An aluminum dopant on a silicon site adjacent to a magnesium dopant on a silicon site in 4H-silicon carbide (most favourable atomic arrangement for each defect charge) was studied in r²SCAN (remark: the spin is unsure; not checked against measurements), where its defect relaxation volume for q = 0 equals 10.9 Å³, its dE_f/dε for biaxial strain in the (001) plane, tension positive, q = 0 equals -289 meV/%, its lowest slope of formation energy vs. tensile strain among defect orientations, uniaxial stress along [100], charge 0 equals -118 meV/% and its strain derivative of the defect formation energy for uniaxial stress along [100] (tensile strain positive), charge state 0, maximum over defect orientations equals -110 meV/%. N on P's site next to a vacancy of P in zinc-blende InP in F-43m (in the lowest form on its migration path) was studied in DD-r2SCAN (remark: a rival form or path lies close; the same calculation in r2SCAN missed its lab check), where its trace of the relaxation volume tensor for q = -1, EF at the VBM equals -48.0 Å³ and its relaxation volume of the defect with charge -1, electron chemical potential at the CBM equals -62.0 Å³. A lanthanum dopant on a hafnium site adjacent to an yttrium dopant on a hafnium site in polar orthorhombic hafnium dioxide in Pca2_1 (most favourable atomic arrangement for each defect charge) was studied in r²SCAN (remark: the pair may not be bound; not checked against measurements), where its trace of the relaxation volume tensor for q = -2, EF at the VBM equals 22.7 Å³, its relaxation volume of the defect with charge -2, electron chemical potential at the CBM equals 19.2 Å³, its gradient of formation energy against tensile biaxial strain, (001) plane, charge -2, p-type limit (EF at VBM) equals -413 meV/% and its rate of change of formation energy with axial tensile strain, stress applied along [100] only, charge -2, electron chemical potential at the valence band maximum equals -79 meV/%. A hydrogen interstitial adjacent to a copper vacancy in copper in Fm-3m was studied in r²SCAN, where its defect relaxation volume (216-site supercell) equals -1.6 Å³, its d_min(defect–Cu) equals 1.80 angstrom, its H–vacancy-centre distance equals 1.70 angstrom and its Bader charge of the H defect atom equals -0.26 e. Within DD-r2SCAN, a hafnium dopant on a gallium site in gallium(III) arsenide (most favourable atomic arrangement for each defect charge) is found to have a trace of the relaxation volume tensor for q = +1, EF at the VBM of 13.6 Å³, a relaxation volume of the defect with charge +1, electron chemical potential at the CBM of 31.8 Å³, a gradient of formation energy against tensile biaxial strain, (001) plane, charge +1, p-type limit (EF at VBM) of -73 meV/% and a rate of change of formation energy with axial tensile strain, stress applied along [110] only, charge +1, electron chemical potential at the valence band maximum of -36 meV/%. Within r²SCAN, He bound to the Si vacancy in palladium silicide in P-62m (most stable of the nonequivalent Si vacancy sites, He neighboring 9 Pd) (remark: rough, from a coarse k-mesh) is found to have a defect relaxation volume of 2.8 Å³. Within r²SCAN, a carbon dopant on an oxygen site adjacent to a lithium interstitial in α-quartz silicon dioxide (most favourable atomic arrangement for each defect charge) (remark: not checked against measurements) is found to have a defect relaxation volume for q = 0 of 12.5 Å³. Within r²SCAN, I bound to the Ni vacancy in Ni2Al3 in P-3m1 (I coordinated by 4 Ni and 5 Al, one Al displaced from its lattice site onto the Ni sublattice) (remark: rough, from a coarse k-mesh) is found to have a defect relaxation volume of 20.1 Å³. Within DD-r2SCAN, a lithium dopant on an aluminum site adjacent to a zinc dopant on an aluminum site in aluminum nitride (most favourable atomic arrangement for each defect charge) (remark: not checked against measurements) is found to have a trace of the relaxation volume tensor for q = -1, EF at the VBM of 8.1 Å³, a relaxation volume of the defect with charge -1, electron chemical potential at the CBM of 1.1 Å³, a gradient of formation energy against tensile biaxial strain, (001) plane, charge -1, p-type limit (EF at VBM) of -308 meV/%, a dE_f/dε for uniaxial stress ∥ [100] (ε > 0 in tension, q = -1, EF = E_VBM, min. over orientations) of -130 meV/% and an upper limit over orientations of the formation energy vs. tensile strain slope, uniaxial stress along [100], charge -1, Fermi energy at the valence band edge of -99 meV/%. Interstitial Ni in theta-Al2O3 in C2/m (in the lowest form on its migration path) was studied in r²SCAN (remark: not checked against measurements), where its defect relaxation volume for q = 0 equals 12.0 Å³. Within DD-r2SCAN, Co on Zn's site in zinc-blende ZnS in F-43m (in its lowest form at each charge) (remark: not checked against measurements) is found to have a defect relaxation volume for q = 0 of -0.5 Å³, a dE_f/dε for biaxial strain in the (001) plane, tension positive, q = 0 of 2 meV/% and a strain derivative of the defect formation energy under uniaxial tension along [110], charge state 0 of 1 meV/%. Within GGA-PBEsol, In on Pt's site next to a vacancy of Pt in Pt in Fm-3m (in the lowest form on its migration path) (remark: this method missed its lab check) is found to have a defect relaxation volume of -3.0 Å³. Within r²SCAN, C at a vacancy of Al near Al on Zr's site in Zr4Al3 in P6/mmm (one Zr(2d) atom replaced) (remark: another form may be the real one) is found to have a defect relaxation volume (189-site supercell) of -14.4 Å³ and a d_min(defect–Al) of 2.20 angstrom. A calcium dopant on a gallium site adjacent to a tin dopant on a gallium site in gallium(III) nitride (most favourable atomic arrangement for each defect charge) was studied in HSE (remark: not checked against measurements), where its trace of the relaxation volume tensor for q = +1, EF at the VBM equals 17.6 Å³, its relaxation volume of the defect with charge +1, electron chemical potential at the CBM equals 23.7 Å³, its gradient of formation energy against tensile biaxial strain, (001) plane, charge +1, p-type limit (EF at VBM) equals -407 meV/%, its dE_f/dε for uniaxial stress ∥ [100] (ε > 0 in tension, q = +1, EF = E_VBM, min. over orientations) equals -140 meV/% and its upper limit over orientations of the formation energy vs. tensile strain slope, uniaxial stress along [100], charge +1, Fermi energy at the valence band edge equals -136 meV/%. Within DD-r2SCAN, Sc on Mg's site next to Ti on Mg's site in MgO in Fm-3m (in its lowest form at each charge) (remark: not checked against measurements) is found to have a trace of the relaxation volume tensor for q = +1, EF at the VBM of 8.2 Å³ and a relaxation volume of the defect with charge +1, electron chemical potential at the CBM of 18.6 Å³. Within r²SCAN, a vanadium dopant on a tin site in tetragonal rutile stannic oxide (most favourable atomic arrangement for each defect charge) (remark: not checked against measurements) is found to have a defect relaxation volume for q = 0 of -7.0 Å³.